tetragonal NaBiSO (I4₁md) was studied in MACE-MPA-0 (machine-learned potential) (remark: doubtful: the cell and its end members may not have kept one structure), where its mixing energy relative to NaBiS₂ and NaBiO₂ in the I41/amd structure equals 108.3 meV/atom.